Relaxed structures from a DFT study of Zn substituting for Cu at the coincidence interface of Al-terminated θ-CuAl2(001) with two sheets of graphene

They can include metastable forms and reference structures, such as a clean host or a free molecule. Learned potentials proposed many of the starting structures, and made any amorphous part.

A periodic cell (Al64Cu31Zn), relaxed in r2SCAN+rVV10:
96
Lattice="11.9776 0 0 0 11.9776 0 0 0 9.5793" pbc="T T T"
Al 8.027 0.959 0
Al 3.949 11.02 -0.001
Cu 5.99 -0.001 1.196
Cu 3 3 1.195
Cu 8.976 3.002 1.196
Cu 0.001 5.988 1.195
Cu 5.99 5.988 1.195
Cu 3.001 8.977 1.195
Cu 8.977 8.978 1.194
Zn 0.001 11.976 1.195
Al 3.952 0.959 2.392
Al 9.888 0.978 2.421
Al 6.941 2.041 2.395
Al 0.974 2.093 2.419
Al 5.04 3.95 2.394
Al 11.018 3.951 2.393
Al 2.042 5.038 2.395
Al 8.028 5.042 2.395
Al 3.95 6.935 2.393
Al 9.937 6.939 2.392
Al 0.96 8.027 2.392
Al 6.938 8.027 2.392
Al 5.038 9.936 2.395
Al 11.002 9.884 2.421
Al 2.095 11.005 2.421
Al 8.032 11.023 2.393
Cu 0 0 3.576
Cu 5.989 0.001 3.591
Cu 3.008 2.999 3.595
Cu 8.978 3.009 3.596
Cu 0 5.989 3.59
Cu 5.988 5.989 3.591
Cu 3.001 8.969 3.595
Cu 8.97 8.977 3.594
Al 2.041 0.952 4.785
Al 8.029 0.954 4.791
Al 5.039 2.041 4.791
Al 11.026 2.042 4.788
Al 0.953 3.947 4.79
Al 6.939 3.949 4.789
Al 3.951 5.037 4.789
Al 9.938 5.038 4.79
Al 2.04 6.939 4.789
Al 8.028 6.939 4.788
Al 5.039 8.028 4.79
Al 11.024 8.029 4.79
Al 0.952 9.934 4.785
Al 6.939 9.936 4.787
Al 3.949 11.024 4.792
Al 9.936 11.026 4.785
Cu 5.989 -0.001 5.986
Cu 2.996 2.996 5.985
Cu 8.981 2.996 5.986
Cu 0.001 5.988 5.985
Cu 5.99 5.988 5.985
Cu 2.996 8.981 5.985
Cu 8.981 8.981 5.984
Cu 0.001 11.976 5.984
Al 3.947 0.952 7.179
Al 9.935 0.951 7.184
Al 0.953 2.041 7.182
Al 6.941 2.04 7.181
Al 5.038 3.949 7.181
Al 11.024 3.948 7.18
Al 2.041 5.038 7.181
Al 8.029 5.039 7.182
Al 3.949 6.937 7.18
Al 9.937 6.937 7.179
Al 0.956 8.028 7.179
Al 6.94 8.027 7.18
Al 5.038 9.936 7.181
Al 11.026 9.934 7.181
Al 2.042 11.025 7.184
Al 8.03 11.023 7.18
Cu 0 0 8.393
Cu 5.988 0 8.38
Cu 3.001 3.008 8.374
Cu 8.97 2.999 8.376
Cu 0 5.989 8.379
Cu 5.988 5.988 8.379
Cu 3.01 8.976 8.375
Cu 8.979 8.968 8.373
Al 2.091 0.975 9.549
Al 0.975 9.882 9.548
Al 9.886 11.003 9.545
Al 5.038 2.042 9.576
Al 11.005 2.094 9.55
Al 0.959 3.949 9.577
Al 6.937 3.949 9.577
Al 3.951 5.04 9.576
Al 9.937 5.038 9.576
Al 2.041 6.939 9.576
Al 8.027 6.936 9.577
Al 5.042 8.027 9.577
Al 11.02 8.028 9.577
Al 6.941 9.935 9.577

A periodic cell (Al60C80Cu29Zn), relaxed in r2SCAN+rVV10 with the first 58 atoms held:
170
Lattice="5.9905 5.9905 0 -11.981 5.9905 0 -0.4196 -0.4196 19.7198" pbc="T T T"
C -1.664 1.918 14.944
C -3.055 2.309 14.935
C 0.729 2.502 14.941
C -0.66 2.914 14.92
C -5.859 3.106 14.927
C -7.25 3.51 14.918
C -1.061 4.307 14.917
C -2.451 4.716 14.936
C -7.655 4.902 14.927
C -9.041 5.315 14.938
C -0.06 5.302 14.94
C -5.254 5.507 14.93
C 3.722 5.499 14.941
C 2.335 5.91 14.925
C -2.864 6.102 14.932
C -4.254 6.506 14.918
C -9.45 6.704 14.92
C -10.842 7.105 14.925
C 1.934 7.302 14.92
C -8.452 7.706 14.935
C 0.545 7.71 14.938
C -4.659 7.897 14.932
C -6.044 8.309 14.936
C -2.257 8.504 14.942
C -8.843 9.097 14.944
C -6.454 9.7 14.917
C -7.846 10.1 14.92
C -5.459 10.701 14.94
C -1.261 0.516 14.996
C 1.737 3.51 14.996
C -3.456 3.708 14.985
C -4.858 4.113 14.963
C 1.332 4.911 14.953
C -6.648 5.902 14.963
C -11.84 6.102 14.953
C -0.46 6.701 14.998
C -1.862 7.109 14.981
C -7.053 7.305 14.985
C -3.652 8.898 14.981
C -4.059 10.301 14.998
Cu -1.098 0.675 17.244
Cu 1.895 3.673 17.244
Cu -3.961 3.789 17.232
Cu -6.971 6.799 17.232
Cu -0.973 6.787 17.231
Cu -3.974 9.788 17.231
Al -3.086 1.701 18.49
Al -6.033 2.825 18.484
Al -0.11 2.755 18.494
Al -7.935 4.728 18.484
Al -1.942 4.727 18.487
Al 3.975 4.66 18.494
Al -10.982 5.792 18.486
Al -4.933 5.828 18.483
Al 1.022 5.769 18.486
Al -9.06 7.675 18.49
Al -3.03 7.73 18.478
Al -6.034 8.819 18.487
Al 1.424 2.113 1.125
Al -1.542 3.206 1.112
Al -5.63 5.133 1.078
Al 0.344 5.116 1.106
Al -8.636 6.235 1.091
Al -2.637 6.227 1.094
Al 3.34 6.201 1.125
Al -4.531 8.127 1.093
Al 1.466 8.116 1.092
Al -7.546 9.217 1.097
Al -1.532 9.227 1.096
Al -5.648 11.114 1.12
Cu -0.608 1.17 2.345
Cu -3.582 4.172 2.277
Cu 2.388 4.162 2.305
Cu -6.588 7.178 2.271
Cu -0.586 7.168 2.275
Cu -3.594 10.177 2.28
Al -5.619 3.216 3.448
Al -7.549 5.138 3.448
Al -4.553 6.205 3.443
Al -2.627 8.137 3.444
Al -2.617 2.142 3.508
Al 0.365 3.184 3.527
Al -1.546 5.129 3.456
Al 4.418 5.151 3.526
Al -10.565 6.204 3.509
Al 1.447 6.21 3.467
Al -8.633 8.122 3.466
Al -5.632 9.214 3.455
Cu -3.596 4.181 4.664
Cu 2.394 4.171 4.702
Cu -6.582 7.166 4.651
Cu -0.603 7.176 4.655
Cu -3.585 10.158 4.668
Cu -0.6 1.174 4.805
Al -4.551 2.127 5.813
Al -5.648 5.117 5.805
Al 0.332 5.131 5.816
Al -8.625 6.222 5.813
Al -2.654 6.227 5.8
Al -4.532 8.11 5.799
Al -7.52 9.209 5.813
Al -1.534 9.223 5.813
Al 1.473 2.142 5.908
Al -1.572 3.255 5.883
Al 3.317 6.202 5.907
Al -5.61 11.08 5.884
Cu -3.618 4.189 7.107
Cu -6.572 7.156 7.08
Cu -0.616 7.185 7.085
Cu -3.564 10.147 7.111
Cu 2.4 4.174 7.162
Zn -0.598 1.18 7.377
Al -2.864 2.119 8.122
Al -5.68 3.247 8.078
Al 0.274 3.464 8.115
Al 4.528 4.884 8.113
Al -7.492 5.107 8.078
Al -1.63 5.213 8.131
Al -10.318 6.222 8.126
Al -4.527 6.244 8.066
Al 1.38 6.213 8.124
Al -8.573 8.12 8.118
Al -2.678 8.075 8.058
Al -5.551 9.121 8.134
C -1.242 0.581 11.615
C -2.634 0.984 11.614
C 1.153 1.181 11.61
C -0.239 1.585 11.612
C 2.156 2.184 11.614
C -3.039 2.378 11.607
C -4.433 2.783 11.609
C -0.643 2.977 11.611
C -2.036 3.381 11.607
C -7.233 3.577 11.626
C 1.753 3.576 11.617
C -8.625 3.98 11.619
C 0.36 3.981 11.615
C -4.838 4.176 11.619
C 4.149 4.175 11.613
C -6.23 4.58 11.628
C 2.757 4.58 11.616
C -2.441 4.774 11.605
C -3.834 5.179 11.614
C 5.153 5.179 11.612
C -9.029 5.373 11.61
C -0.044 5.373 11.613
C -10.423 5.778 11.604
C -1.437 5.778 11.608
C -6.633 5.972 11.621
C 2.353 5.972 11.613
C -8.026 6.376 11.612
C 0.959 6.377 11.607
C -4.238 6.572 11.619
C -5.63 6.975 11.616
C -1.842 7.172 11.619
C -3.234 7.575 11.623
C -8.431 7.77 11.61
C 0.554 7.77 11.61
C -0.838 8.175 11.619
C -6.035 8.368 11.608
C -7.428 8.773 11.611
C -3.637 8.967 11.618
C -5.031 9.372 11.606
C -5.436 10.765 11.609
Cu -1.041 0.731 19.636
Cu 1.95 3.729 19.625
Cu -3.994 3.764 19.604
Cu -6.996 6.765 19.6
Cu -1.003 6.762 19.605
Cu -4 9.757 19.608

A periodic cell (Al60C80Cu29Zn), relaxed in r2SCAN+rVV10 with the first 58 atoms held:
170
Lattice="5.9905 5.9905 0 -11.981 5.9905 0 -0.4196 -0.4196 19.7198" pbc="T T T"
C -1.664 1.918 14.944
C -3.055 2.309 14.935
C 0.729 2.502 14.941
C -0.66 2.914 14.92
C -5.859 3.106 14.927
C -7.25 3.51 14.918
C -1.061 4.307 14.917
C -2.451 4.716 14.936
C -7.655 4.902 14.927
C -9.041 5.315 14.938
C -0.06 5.302 14.94
C -5.254 5.507 14.93
C 3.722 5.499 14.941
C 2.335 5.91 14.925
C -2.864 6.102 14.932
C -4.254 6.506 14.918
C -9.45 6.704 14.92
C -10.842 7.105 14.925
C 1.934 7.302 14.92
C -8.452 7.706 14.935
C 0.545 7.71 14.938
C -4.659 7.897 14.932
C -6.044 8.309 14.936
C -2.257 8.504 14.942
C -8.843 9.097 14.944
C -6.454 9.7 14.917
C -7.846 10.1 14.92
C -5.459 10.701 14.94
C -1.261 0.516 14.996
C 1.737 3.51 14.996
C -3.456 3.708 14.985
C -4.858 4.113 14.963
C 1.332 4.911 14.953
C -6.648 5.902 14.963
C -11.84 6.102 14.953
C -0.46 6.701 14.998
C -1.862 7.109 14.981
C -7.053 7.305 14.985
C -3.652 8.898 14.981
C -4.059 10.301 14.998
Cu -1.098 0.675 17.244
Cu 1.895 3.673 17.244
Cu -3.961 3.789 17.232
Cu -6.971 6.799 17.232
Cu -0.973 6.787 17.231
Cu -3.974 9.788 17.231
Al -3.086 1.701 18.49
Al -6.033 2.825 18.484
Al -0.11 2.755 18.494
Al -7.935 4.728 18.484
Al -1.942 4.727 18.487
Al 3.975 4.66 18.494
Al -10.982 5.792 18.486
Al -4.933 5.828 18.483
Al 1.022 5.769 18.486
Al -9.06 7.675 18.49
Al -3.03 7.73 18.478
Al -6.034 8.819 18.487
Al 1.444 2.099 1.102
Al -1.542 3.213 1.09
Al -5.632 5.135 1.084
Al 0.342 5.118 1.099
Al -8.623 6.214 1.114
Al -2.642 6.237 1.091
Al 3.333 6.203 1.105
Al -4.533 8.137 1.114
Al 1.459 8.121 1.091
Al -7.537 9.209 1.097
Al -1.541 9.229 1.117
Al -5.632 11.098 1.121
Cu -0.598 1.161 2.291
Cu -3.588 4.179 2.268
Cu 2.396 4.155 2.286
Cu -6.58 7.172 2.291
Cu -0.594 7.175 2.277
Cu -3.586 10.168 2.336
Al -1.546 5.136 3.445
Al -2.625 2.136 3.452
Al -5.627 3.218 3.451
Al 0.363 3.195 3.466
Al -7.562 5.141 3.509
Al 4.436 5.12 3.47
Al -10.546 6.188 3.512
Al -4.54 6.216 3.452
Al 1.438 6.198 3.453
Al -8.624 8.116 3.467
Al -2.621 8.147 3.499
Al -5.601 9.198 3.513
Cu -3.579 4.167 4.646
Cu -0.602 1.173 4.684
Cu 2.396 4.171 4.671
Cu -6.58 7.165 4.683
Cu -0.586 7.162 4.663
Cu -3.583 10.16 4.792
Al -4.526 2.112 5.794
Al 1.449 2.136 5.834
Al -1.532 3.226 5.816
Al -5.627 5.101 5.796
Al 0.348 5.114 5.82
Al -2.636 6.204 5.806
Al 3.344 6.221 5.824
Al -7.53 9.224 5.816
Al -8.616 6.247 5.889
Al -4.546 8.083 5.881
Al -1.503 9.183 5.875
Al -5.658 11.135 5.891
Cu -0.608 1.197 7.14
Cu -3.573 4.152 7.069
Cu 2.39 4.186 7.108
Cu -0.58 7.142 7.106
Cu -6.58 7.155 7.132
Zn -3.577 10.163 7.353
Al -2.684 2.107 8.073
Al -5.533 3.131 8.126
Al 0.312 3.286 8.083
Al -7.288 5.039 8.096
Al -1.545 5.099 8.092
Al 4.413 5.147 8.114
Al -4.548 6.144 8.104
Al 1.481 6.245 8.078
Al -10.5 6.427 8.128
Al -2.662 7.9 8.102
Al -8.602 8.172 8.123
Al -5.82 9.234 8.123
C -1.331 0.602 11.62
C -2.723 1.006 11.618
C 1.065 1.202 11.616
C -0.328 1.606 11.619
C 2.068 2.205 11.621
C -3.128 2.398 11.611
C -4.522 2.804 11.608
C -0.732 2.998 11.617
C -2.124 3.402 11.61
C -7.322 3.597 11.622
C 1.664 3.597 11.622
C -8.714 4.001 11.616
C 0.271 4.002 11.619
C -4.926 4.197 11.619
C 4.06 4.196 11.618
C -6.319 4.6 11.626
C 2.668 4.6 11.62
C -2.529 4.795 11.606
C -3.923 5.2 11.613
C 5.064 5.2 11.617
C -9.118 5.394 11.609
C -0.133 5.394 11.612
C -10.512 5.799 11.607
C -1.526 5.799 11.606
C -6.722 5.993 11.62
C 2.264 5.993 11.615
C -8.115 6.397 11.612
C 0.871 6.397 11.607
C -4.327 6.593 11.619
C -5.719 6.997 11.617
C -1.931 7.192 11.615
C -3.323 7.596 11.622
C -8.52 7.791 11.613
C 0.466 7.791 11.607
C -0.927 8.196 11.615
C -6.124 8.389 11.61
C -7.517 8.794 11.614
C -3.727 8.989 11.617
C -5.12 9.393 11.608
C -5.524 10.786 11.612
Cu -1.039 0.726 19.618
Cu 1.952 3.727 19.616
Cu -3.998 3.767 19.599
Cu -6.994 6.763 19.608
Cu -1.006 6.766 19.606
Cu -3.997 9.755 19.627

A periodic cell (Al60C80Cu29Zn), relaxed in r2SCAN+rVV10 with the first 58 atoms held:
170
Lattice="5.9905 5.9905 0 -11.981 5.9905 0 -0.4196 -0.4196 19.7198" pbc="T T T"
C -1.664 1.918 14.944
C -3.055 2.309 14.935
C 0.729 2.502 14.941
C -0.66 2.914 14.92
C -5.859 3.106 14.927
C -7.25 3.51 14.918
C -1.061 4.307 14.917
C -2.451 4.716 14.936
C -7.655 4.902 14.927
C -9.041 5.315 14.938
C -0.06 5.302 14.94
C -5.254 5.507 14.93
C 3.722 5.499 14.941
C 2.335 5.91 14.925
C -2.864 6.102 14.932
C -4.254 6.506 14.918
C -9.45 6.704 14.92
C -10.842 7.105 14.925
C 1.934 7.302 14.92
C -8.452 7.706 14.935
C 0.545 7.71 14.938
C -4.659 7.897 14.932
C -6.044 8.309 14.936
C -2.257 8.504 14.942
C -8.843 9.097 14.944
C -6.454 9.7 14.917
C -7.846 10.1 14.92
C -5.459 10.701 14.94
C -1.261 0.516 14.996
C 1.737 3.51 14.996
C -3.456 3.708 14.985
C -4.858 4.113 14.963
C 1.332 4.911 14.953
C -6.648 5.902 14.963
C -11.84 6.102 14.953
C -0.46 6.701 14.998
C -1.862 7.109 14.981
C -7.053 7.305 14.985
C -3.652 8.898 14.981
C -4.059 10.301 14.998
Cu -1.098 0.675 17.244
Cu 1.895 3.673 17.244
Cu -3.961 3.789 17.232
Cu -6.971 6.799 17.232
Cu -0.973 6.787 17.231
Cu -3.974 9.788 17.231
Al -3.086 1.701 18.49
Al -6.033 2.825 18.484
Al -0.11 2.755 18.494
Al -7.935 4.728 18.484
Al -1.942 4.727 18.487
Al 3.975 4.66 18.494
Al -10.982 5.792 18.486
Al -4.933 5.828 18.483
Al 1.022 5.769 18.486
Al -9.06 7.675 18.49
Al -3.03 7.73 18.478
Al -6.034 8.819 18.487
Al 1.445 2.1 1.102
Al -1.544 3.214 1.09
Al -5.633 5.142 1.099
Al 0.343 5.116 1.099
Al -8.615 6.223 1.114
Al -2.644 6.236 1.091
Al 3.33 6.2 1.106
Al -4.542 8.127 1.113
Al 1.461 8.123 1.091
Al -7.538 9.202 1.112
Al -1.534 9.228 1.102
Al -5.64 11.099 1.106
Cu -0.601 1.162 2.286
Cu -3.589 4.181 2.275
Cu 2.397 4.152 2.293
Cu -6.581 7.172 2.332
Cu -0.592 7.173 2.272
Cu -3.586 10.168 2.293
Al -1.552 5.13 3.445
Al -2.628 2.139 3.453
Al -5.626 3.219 3.451
Al 0.367 3.2 3.466
Al 4.434 5.119 3.472
Al -7.548 5.155 3.508
Al -10.535 6.209 3.467
Al -4.565 6.203 3.496
Al 1.44 6.194 3.454
Al -8.602 8.127 3.511
Al -2.634 8.122 3.453
Al -5.616 9.184 3.511
Cu -0.588 7.16 4.649
Cu -0.602 1.172 4.671
Cu -3.58 4.165 4.661
Cu 2.395 4.171 4.686
Cu -3.583 10.158 4.683
Cu -6.582 7.164 4.788
Al -4.524 2.114 5.795
Al 1.435 2.122 5.833
Al -1.531 3.225 5.819
Al 0.348 5.115 5.822
Al -2.626 6.213 5.808
Al 3.341 6.217 5.827
Al -1.517 9.205 5.801
Al -5.646 11.107 5.817
Al -5.605 5.086 5.868
Al -8.663 6.202 5.886
Al -4.503 8.123 5.876
Al -7.558 9.235 5.891
Cu -0.611 1.188 7.111
Cu -3.561 4.156 7.102
Cu 2.384 4.183 7.144
Cu -0.577 7.154 7.075
Cu -3.573 10.156 7.13
Zn -6.59 7.159 7.347
Al -2.677 2.093 8.073
Al -5.543 3.127 8.125
Al 0.29 3.269 8.084
Al -7.448 4.882 8.095
Al -1.521 5.126 8.094
Al 4.434 5.15 8.11
Al -10.597 6.17 8.134
Al -4.335 6.224 8.107
Al 1.466 6.252 8.081
Al -8.858 8.072 8.12
Al -2.585 8.116 8.096
Al -5.645 9.388 8.126
C -1.299 0.579 11.623
C -2.691 0.982 11.619
C 1.096 1.179 11.619
C -0.296 1.582 11.621
C 2.099 2.181 11.62
C -3.096 2.375 11.61
C -4.49 2.78 11.608
C -0.7 2.974 11.617
C -2.092 3.379 11.61
C -7.289 3.574 11.627
C 1.696 3.574 11.622
C -8.682 3.978 11.621
C 0.304 3.978 11.619
C -4.894 4.173 11.617
C 4.092 4.173 11.617
C -6.286 4.577 11.627
C 2.7 4.577 11.619
C -2.497 4.771 11.606
C -3.89 5.176 11.613
C 5.096 5.176 11.621
C -9.086 5.371 11.612
C -0.101 5.37 11.614
C -10.48 5.776 11.612
C -1.494 5.775 11.608
C -6.69 5.97 11.618
C 2.296 5.969 11.615
C -8.083 6.374 11.611
C 0.903 6.374 11.608
C -4.295 6.569 11.618
C -5.687 6.973 11.614
C -1.899 7.169 11.619
C -3.291 7.573 11.625
C -8.488 7.767 11.611
C 0.498 7.767 11.609
C -0.895 8.172 11.619
C -6.092 8.366 11.608
C -7.484 8.77 11.61
C -3.695 8.965 11.621
C -5.088 9.37 11.611
C -5.493 10.763 11.618
Cu -1.04 0.728 19.615
Cu 1.954 3.727 19.619
Cu -4 3.768 19.603
Cu -6.994 6.763 19.621
Cu -1.005 6.763 19.604
Cu -3.997 9.755 19.613

A slab (Al60C80Cu29Zn), relaxed in r2SCAN+rVV10 with the first 58 atoms held:
170
Lattice="5.9905 5.9905 0 -11.981 5.9905 0 0 0 29.23" pbc="T T F"
C -1.664 1.918 9.841
C -3.055 2.309 9.832
C 0.729 2.502 9.838
C -0.66 2.914 9.816
C -5.859 3.106 9.823
C -1.061 4.307 9.814
C -2.451 4.716 9.832
C -7.655 4.902 9.823
C 1.332 4.911 9.85
C -9.041 5.315 9.835
C -0.06 5.302 9.836
C -5.254 5.507 9.826
C 3.722 5.499 9.838
C 2.335 5.91 9.822
C -11.84 6.102 9.85
C -2.864 6.102 9.829
C -4.254 6.506 9.815
C -9.45 6.704 9.817
C -10.842 7.105 9.822
C 1.934 7.302 9.817
C -8.452 7.706 9.832
C 0.545 7.71 9.835
C -4.659 7.897 9.829
C -6.044 8.309 9.832
C -2.257 8.504 9.838
C -8.843 9.097 9.841
C -1.26 9.5 9.814
C -6.454 9.7 9.814
C -7.846 10.1 9.816
C -5.459 10.701 9.836
C 1.737 3.51 9.893
C -3.456 3.708 9.882
C -4.858 4.113 9.86
C -6.648 5.902 9.86
C 4.729 6.506 9.893
C -0.46 6.701 9.895
C -1.862 7.109 9.878
C -7.053 7.305 9.882
C -3.652 8.898 9.878
C -4.059 10.301 9.895
Cu -1.098 0.675 12.141
Cu 1.895 3.673 12.141
Cu -3.961 3.789 12.129
Cu -6.971 6.799 12.129
Cu -0.973 6.787 12.128
Cu -3.974 9.788 12.128
Al -3.086 1.701 13.387
Al -0.11 2.755 13.391
Al -7.935 4.728 13.38
Al -1.942 4.727 13.384
Al 3.975 4.66 13.391
Al -10.982 5.792 13.383
Al -4.933 5.828 13.38
Al 1.022 5.769 13.383
Al -9.06 7.675 13.387
Al -3.03 7.73 13.375
Al -6.034 8.819 13.384
Al -0.043 8.815 13.38
C -0.212 1.524 6.486
C -3.012 2.319 6.485
C -4.405 2.723 6.486
C -0.616 2.918 6.485
C -2.009 3.322 6.485
C 1.78 3.517 6.487
C 0.387 3.921 6.486
C -4.809 4.116 6.486
C -6.203 4.519 6.486
C 2.783 4.52 6.486
C -2.413 4.715 6.486
C -3.806 5.119 6.486
C -9.003 5.314 6.485
C -0.017 5.314 6.486
C -10.396 5.718 6.485
C -1.41 5.718 6.487
C -6.606 5.913 6.486
C 2.379 5.913 6.485
C -8 6.317 6.485
C 0.986 6.317 6.485
C -4.21 6.513 6.485
C 4.775 6.512 6.487
C -5.603 6.916 6.485
C 3.382 6.916 6.486
C -10.8 7.112 6.485
C -1.814 7.111 6.488
C -3.207 7.515 6.487
C -8.403 7.71 6.486
C 0.582 7.71 6.486
C -9.797 8.114 6.486
C -0.811 8.114 6.486
C -6.007 8.31 6.485
C -7.401 8.713 6.485
C -3.611 8.909 6.487
C -5.005 9.312 6.486
C -1.215 9.508 6.485
C -2.608 9.911 6.486
C -7.804 10.107 6.485
C -5.408 10.706 6.486
C -6.802 11.109 6.486
Cu -1.04 0.732 14.533
Cu 1.951 3.73 14.522
Cu -3.995 3.764 14.504
Cu -6.996 6.765 14.5
Cu -1.004 6.761 14.506
Cu -4 9.756 14.509
Al 1.005 1.693 15.732
Al -1.964 2.786 15.72
Al -6.048 4.715 15.689
Al -0.075 4.698 15.715
Al -9.053 5.814 15.702
Al -3.054 5.807 15.706
Al 2.921 5.783 15.732
Al -4.951 7.707 15.705
Al 1.043 7.698 15.704
Al -7.966 8.795 15.704
Al -1.952 8.806 15.707
Al -6.065 10.694 15.727
Cu 1.969 3.743 16.922
Cu -4.003 3.752 16.901
Cu -1.006 6.749 16.9
Cu -7.006 6.757 16.895
Cu -4.012 9.756 16.905
Cu -1.027 0.75 16.959
Al -3.034 1.725 18.124
Al -0.056 2.767 18.137
Al -7.969 4.719 18.071
Al -1.97 4.711 18.079
Al 4 4.728 18.135
Al -10.987 5.782 18.124
Al -4.975 5.784 18.065
Al 1.024 5.79 18.084
Al -9.047 7.703 18.082
Al -3.042 7.719 18.067
Al -6.046 8.792 18.078
Al -0.048 8.786 18.072
Cu -4.016 3.76 19.291
Cu 1.975 3.751 19.314
Cu -7.001 6.747 19.278
Cu -1.021 6.755 19.283
Cu -4.004 9.739 19.295
Cu -1.018 0.754 19.415
Al -6.066 4.699 20.444
Al -0.086 4.71 20.447
Al -9.039 5.801 20.449
Al -3.071 5.807 20.438
Al -4.951 7.69 20.437
Al -7.941 8.789 20.443
Al 1.06 1.719 20.521
Al -1.992 2.832 20.509
Al 2.895 5.787 20.52
Al 1.017 7.7 20.451
Al -1.956 8.8 20.452
Al -6.03 10.662 20.512
Cu -4.036 3.768 21.735
Cu -6.992 6.737 21.708
Cu -1.033 6.762 21.716
Cu -3.987 9.728 21.739
Cu 1.979 3.755 21.763
Zn -1.015 0.757 21.967
Al -3.267 1.7 22.745
Al -0.12 3.015 22.738
Al 4.079 4.492 22.738
Al -7.915 4.687 22.712
Al -2.027 4.769 22.743
Al -10.738 5.814 22.742
Al -4.946 5.823 22.7
Al 0.974 5.787 22.742
Al -8.991 7.719 22.744
Al -3.095 7.659 22.694
Al -5.996 8.724 22.745
Al -0.109 8.817 22.711
